DFT results

Ni(111)/LaPO<sub>4</sub>(010) stack | r2SCAN+rVV10 (remark: this method failed a lab check: a work of adhesion's change between two substrates) | work of separation: 0.79 J m-2 | work of adhesion (lesser of the work of separation and twice the metal surface energy): 0.79 J m-2 | equilibrium contact angle: 133 deg
zircon-type ZrSiO<sub>4</sub>(100) on top of cubic GaSb(110) | r2SCAN+rVV10 | work of separation: 0.78 J m-2 | shortest film–substrate distance: 2.00 Å | interface dipole: -0.20 eV